Computed values

| Compound | Symmetry | Theory | Result |
|---|---|---|---|
| YRuCu | Cmcm | r2SCAN | EFG Vzz (Y) -7.56 ×10²¹ V/m²; Y-site field-gradient asymmetry parameter 0.34; EFG Vzz (Ru) -7.15 ×10²¹ V/m²; Ru-site field-gradient asymmetry parameter 0.74; Ru quadrupolar coupling constant CQ (absolute value) 79.5 MHz; Ru NQR frequency ν_NQR (highest line) 22.0 MHz |
| K6Te2Se | Immm | r2SCAN+rVV10 | EFG Vzz (Te) -0.98 ×10²¹ V/m²; Te-site field-gradient asymmetry parameter 0.39; EFG Vzz (Se) 1.38 ×10²¹ V/m²; Se-site field-gradient asymmetry parameter 0.05 |
| FeAsO2Cl | P2_1/m | r2SCAN+U | EFG Vzz (Cl) -4.62 ×10²¹ V/m²; Cl-site field-gradient asymmetry parameter 0.87; Cl quadrupolar coupling constant CQ (absolute value) 9.13 MHz; Cl NQR frequency ν_NQR (highest line) 5.11 MHz |
| BaCoTe2O8 | C2/m | r2SCAN+U | EFG Vzz (Ba) -17.5 ×10²¹ V/m²; Ba-site field-gradient asymmetry parameter 0.02; Ba quadrupolar coupling constant CQ (absolute value) 100 MHz; Ba NQR frequency ν_NQR (highest line) 50.0 MHz; EFG Vzz (Co) -9.02 ×10²¹ V/m²; Co-site field-gradient asymmetry parameter 0.14 |
| AsTe | P-1 | r2SCAN+rVV10 | EFG Vzz (As) -12.2 ×10²¹ V/m²; As-site field-gradient asymmetry parameter 0.66; As quadrupolar coupling constant CQ (absolute value) 91.8 MHz; As NQR frequency ν_NQR (highest line) 49.1 MHz; EFG Vzz (Te) -67.1 ×10²¹ V/m²; Te-site field-gradient asymmetry parameter 0.26 |
| Sc3Pt4Zn4 | Immm | r2SCAN | EFG Vzz (Zn) -3.90 ×10²¹ V/m²; Zn-site field-gradient asymmetry parameter 0.39; Zn quadrupolar coupling constant CQ (absolute value) 11.5 MHz; Zn NQR frequency ν_NQR (highest line) 3.36 MHz |
| Tl2EuP4O12 | I-4 | r2SCAN | EFG Vzz (Tl) -7.35 ×10²¹ V/m²; Tl-site field-gradient asymmetry parameter 0.68; EFG Vzz (Eu) -4.72 ×10²¹ V/m²; Eu-site field-gradient asymmetry parameter 0.00; Eu quadrupolar coupling constant CQ (absolute value) 103 MHz; Eu NQR frequency ν_NQR (highest line) 30.9 MHz |
| ScNi8P2 | C2/m | r2SCAN | EFG Vzz (Sc) -1.34 ×10²¹ V/m²; Sc-site field-gradient asymmetry parameter 0.92; Sc quadrupolar coupling constant CQ (absolute value) 7.12 MHz; Sc NQR frequency ν_NQR (highest line) 1.39 MHz; EFG Vzz (P) 1.54 ×10²¹ V/m²; P-site field-gradient asymmetry parameter 0.85 |
| BaCuBi2 | P4/nmm | r2SCAN+rVV10 | EFG Vzz (Ba) -1.27 ×10²¹ V/m²; Ba-site field-gradient asymmetry parameter 0.00; Ba quadrupolar coupling constant CQ (absolute value) 7.23 MHz; Ba NQR frequency ν_NQR (highest line) 3.62 MHz; EFG Vzz (Cu) -0.37 ×10²¹ V/m²; Cu-site field-gradient asymmetry parameter 0.00 |
| Cs2USb2S6 | C2/m | r2SCAN+rVV10 | EFG Vzz (Sb) -32.4 ×10²¹ V/m²; Sb-site field-gradient asymmetry parameter 0.50; Sb quadrupolar coupling constant CQ (absolute value) 426 MHz; Sb NQR frequency ν_NQR (highest line) 122 MHz |
| TlScVCl6 | P-31c | r2SCAN+U+rVV10 | EFG Vzz (Tl) -6.33 ×10²¹ V/m²; Tl-site field-gradient asymmetry parameter 0.00; EFG Vzz (Sc) 0.029 ×10²¹ V/m²; Sc-site field-gradient asymmetry parameter 0.00; Sc quadrupolar coupling constant CQ (absolute value) 0.153 MHz; Sc NQR frequency ν_NQR (highest line) 0.033 MHz |
| Al2S2IBr | Cm | r2SCAN+rVV10 | EFG Vzz (I) 52.5 ×10²¹ V/m²; I-site field-gradient asymmetry parameter 0.34; I quadrupolar coupling constant CQ (absolute value) 874 MHz; I NQR frequency ν_NQR (highest line) 257 MHz; EFG Vzz (Br) 31.9 ×10²¹ V/m²; Br-site field-gradient asymmetry parameter 0.20 |
| Ba6BiS2I3 | C2/m | r2SCAN+rVV10 | EFG Vzz (Bi) 7.43 ×10²¹ V/m²; Bi-site field-gradient asymmetry parameter 0.05; Bi quadrupolar coupling constant CQ (absolute value) 75.8 MHz; Bi NQR frequency ν_NQR (highest line) 12.6 MHz; EFG Vzz (S) 0.92 ×10²¹ V/m²; S-site field-gradient asymmetry parameter 0.14 |
| CaSnBi | Cmcm | r2SCAN+rVV10 | EFG Vzz (Bi) -76.0 ×10²¹ V/m²; Bi-site field-gradient asymmetry parameter 0.94; Bi quadrupolar coupling constant CQ (absolute value) 775 MHz; Bi NQR frequency ν_NQR (highest line) 120 MHz |
| MoO3 | Cmcm | r2SCAN | EFG Vzz (Mo) -9.77 ×10²¹ V/m²; Mo-site field-gradient asymmetry parameter 0.71; Mo quadrupolar coupling constant CQ (absolute value) 5.20 MHz; Mo NQR frequency ν_NQR (highest line) 1.44 MHz |
| Ag3CuCl8 | C2/m | r2SCAN+U+rVV10 | EFG Vzz (Cu) -13.1 ×10²¹ V/m²; Cu-site field-gradient asymmetry parameter 0.02; Cu quadrupolar coupling constant CQ (absolute value) 69.5 MHz; Cu NQR frequency ν_NQR (highest line) 34.7 MHz |